Calculated properties

1. α-cristobalite SiO2(101) with 4.9 single silanols per nm², reaction O-AlMe2* + H2 → O-AlHMe* + CH4 (co-reactant's ligand exchange; following O-H* + AlMe3 → O-AlMe2* + CH4; the grafted Al is bonded to one O and one OH of the surface), 1.63 nm² cell: RPBE//r²SCAN+rVV10 (remark: r2SCAN+rVV10 missed its lab check on barriers) intrinsic activation energy (adsorbed state to transition state) 1.58 eV, E$_{TS}$ relative to the separated reactants 1.62 eV, E(TS) − E(adsorbed products) 1.43 eV